Computed values

At the BEEF-vdW level, Cu2Nb (I4/mmm, no. 139) (remark: doubtful: it includes the strain energy of another functional's geometry) shows a heat of formation of 0.09 eV/atom. According to rev-vdW-DF2, TaMo3Se2S4Te2 (Cm) (remark: doubtful: it includes the strain energy of another functional's geometry) has a heat of formation of -0.76 eV/atom. According to rev-vdW-DF2, MoWSTeSe2 (Cm, no. 8) has a heat of formation of -0.59 eV/atom. According to HSE06, sodium nickel dioxide (Pmmn, no. 59) (remark: doubtful: it includes the strain energy of another functional's geometry) has a heat of formation of -1.16 eV/atom.